Computed values

We ran HSE06 hybrid DFT on TiS(100) [I4<sub>1</sub>md] (11.2 Å slab) and found that its calculated energy gap is 0.35 eV.
When a fluorine-for-nitrogen substitution (F<sub>N</sub>) (site 2 of 6) in HfZrTi<sub>4</sub>N<sub>6</sub> [P3m1] (sublattice concentration 1/24) is calculated with r2SCAN meta-GGA, the lattice constant a is 3.085 Å, the length of lattice vector c is 15.09 Å, the mean dopant–neighbour distance over the 6 closest atoms is 2.356 Å and the relative change in volume per atom is 0.700 %.
When S substituting for Te in rock-salt SnTe [Fm-3m] (1 in 16) is calculated with GGA-PBEsol, the ΔE<sub>sub</sub> is -0.08 eV.
When Zn<sub>3</sub>STe<sub>2</sub> [P6<sub>3</sub>mc] is calculated with HSE06 hybrid DFT, the calculated largest energy gap near the Fermi level is 1.289 eV and the calculated occupied-unoccupied gap is 1.289 eV.
We ran DFT-LDA on Mg<sub>5</sub>Sc<sub>6</sub>Al [Cmmm] and found that its mean density of states in a window of roughly ±0.4 eV centred on E<sub>F</sub> is 0.987 states/eV per atom.
We ran TM on Ni substituting for Pt (site 1 of 4) in Mg2ZrPt9 [P4/mmm] (1 in 18) (remark: doubtful: it includes the strain energy of another functional's geometry) and found that its ΔE<sub>sub</sub> is 0.64 eV.
We ran N12 on ordered ZnS<sub>0.4</sub>Se<sub>0.2</sub>Te<sub>0.4</sub> [R3m] and found that its CBM effective mass is 0.12 m_0.
When the (110) surface of Pd5Ag3 [Fmmm] (9.1 Å film) is calculated with HSE06 hybrid DFT, the mean density of states in a window of roughly ±0.2 eV centred on E<sub>F</sub> is 0.380 states/eV per atom.
When Ti substituting for Hf in HfNiAl5 [P4/mmm] (1 in 4) is calculated with r2SCAN-L, the mean density of states in a window of roughly ±0.4 eV centred on E<sub>F</sub> is 0.393 states/eV per atom.
We ran SOGGA on MoRhCo<sub>2</sub>(11-20) [P3m1] (8.0 Å slab) (remark: doubtful: it includes the strain energy of another functional's geometry) and found that its surface energy is 2.81 J/m^2.
As measured, Pt (fcc, Fm-3m) has a work function of 5.32 eV. When face-centered cubic Pt(001) (9.8 Å slab) is calculated with TM, the WF is 5.67 eV.
We ran PET-OMat-S (machine-learned potential) on Sc<sub>4</sub>BiTeS<sub>2</sub> [Pmmm] and found that its E<sub>f</sub> is -1.18 eV per atom.
When the (100) surface of Ga3P2As [C2/m] (11.8 Å film) is calculated with HISS+SOC, the calculated energy gap is 1.44 eV.
We ran rMS-RPBEl on Mg8Al4Ta4SeN15 [P1] and found that its calculated largest energy gap near the Fermi level is 2.958 eV and its calculated occupied-unoccupied gap is 0.210 eV.
When a bismuth-for-antimony substitution (Bi<sub>Sb</sub>) in Ni<sub>2</sub>AuInSb [P3m1] (sublattice concentration 1/6) is calculated with r2SCAN meta-GGA, the ΔE<sub>sub</sub> is 0.82 eV.
We ran HISS on V<sub>5</sub>W<sub>2</sub>Cr(100) [I4/mmm] (8.5 Å slab) and found that its mean density of states in a window of roughly ±0.2 eV centred on E<sub>F</sub> is 0.813 states/eV per atom.
When ScIrGa<sub>2</sub>(110) [Cmcm] (3.8 Å slab) is calculated with HSE06 hybrid DFT (remark: doubtful: it includes the strain energy of another functional's geometry), the surface energy is 1.69 J/m^2.
When ordered Ta<sub>0.2</sub>Nb<sub>0.8</sub>W [P4/mmm] is calculated with GGA-PBEsol, the mean density of states in a window of roughly ±0.4 eV centred on E<sub>F</sub> is 0.706 states/eV per atom.
When a sheet of AgCrP<sub>2</sub>S<sub>6</sub> [P2/c] (2-layer-thick film) is calculated with HSE06 hybrid DFT (remark: not the ground state), the ionization energy is 6.65 eV.
We ran HSE06 hybrid DFT on PdCo<sub>3</sub>SiGe<sub>3</sub>(010) [Cm] (5.4 Å slab) (remark: doubtful: it includes the strain energy of another functional's geometry) and found that its surface energy is 1.52 J/m^2.
When the (100) surface of HoAu2 [I4/mmm] (3.7 Å film) is calculated with GGA-PBEsol, the spin polarisation of the electronic states near the Fermi level is -76.50 % and the largest local spin magnetic moment μ<sub>spin</sub> is 3.482 Bohr magnetons.
We ran HSE06 hybrid DFT on ordered Hg<sub>0.4</sub>Zn<sub>0.6</sub>S<sub>0.8</sub>Se<sub>0.2</sub>(010) [Cm] (5.9 Å slab) and found that its conduction band minimum below the vacuum level is 3.86 eV.
We ran HSE06 hybrid DFT on a sheet of Co<sub>2</sub>TeO<sub>3</sub>Cl<sub>2</sub> and found that its ionization energy is 7.93 eV.
When a neutral lanthanum vacancy defect (Vac<sub>La</sub>) in LaInOSe<sub>2</sub> [Aem2] (30-site supercell, all Δμ = 0 relative to the elemental phases) is calculated with r2SCAN+D4 (remark: doubtful: it includes the strain energy of another functional's geometry), the E<sub>f</sub> is 12.25 eV.
When a neutral Mg-on-Sc antisite (13-fold site) in Mg3Sc4Cu [P4/mmm] (32-atom cell) is calculated with r2SCAN meta-GGA, the avg. 1NN radial relaxation around the defect (+ outward, − inward) is 0.017 Å and the displacement d<sub>max</sub> of the most displaced host atom is 0.118 Å.
We ran DFT-LDA on RbCaCl<sub>3</sub>(101) [P4/mbm] (8.7 Å slab) and found that its ionization energy is 7.29 eV.
We ran optB88-vdW on a neutral boron vacancy defect (Vac<sub>B</sub>) in Nb<sub>3</sub>Ru<sub>5</sub>B<sub>2</sub> [P4/mbm] (40-site supercell, all Δμ = 0 relative to the elemental phases) (remark: doubtful: it includes the strain energy of another functional's geometry) and found that its E<sub>f</sub> is 1.37 eV.
When ordered AlP<sub>0.8</sub>Sb<sub>0.2</sub> [Cm] is calculated with HSE06 hybrid DFT, the calculated largest energy gap near the Fermi level is 1.252 eV and the calculated occupied-unoccupied gap is 1.252 eV.
We ran r2SCAN meta-GGA on Cd substituting for Al (12-fold site) in Ti6Ni7Al16 [Fm-3m] (1 in 16) and found that its ΔE<sub>sub</sub> is 1.84 eV.
When Co<sub>8</sub>Si(110) [I4/mmm] (20.8 Å slab) is calculated with r2SCAN meta-GGA, the WF is 4.39 eV.
We ran MACE-MPA-0 (machine-learned potential) on CoIr<sub>3</sub>In<sub>8</sub> [P422] and found that its E<sub>f</sub> is -0.13 eV per atom.
When Ir substituting for Rh in NbRhCu4 [F-43m] (1 in 4) is calculated with OFR2, the ΔE<sub>sub</sub> is -0.07 eV.